Calculated properties

[r2SCAN+D4] Ga3AsSb2 (I-4m2), (100) surface, 8.5 Å film: IP = 4.8 eV
[LDA] BiSb3S3Te3, Sn at the Sb position (site 2 of 3) in a sheet, 1 of 6 replaced (remark: doubtful: it includes the strain energy of another functional's geometry): substitution energy = 0.1 eV
[HSE06@PBE] SrCa2F6 (No. 71), (110) surface, 6.5-Å-thick slab: calculated band gap = 8.4 eV
[PBE] LiInTe2 (No. 123), neutral Te monovacancy (next to 2 In and 4 Li), 32-atom simulation cell, with respect to the elemental phases (remark: doubtful: it includes the strain energy of another functional's geometry): formation enthalpy = 0.0 eV